Simulation summary

Formula, Symmetry, Method, Real dielectric function ε_1(633 nm), Dielectric loss factor ε″ at 633 nm wavelength
intermetallic Ta2Nb3Mo, "Cmmm, no. 65", r2SCAN meta-GGA, -1.3, 21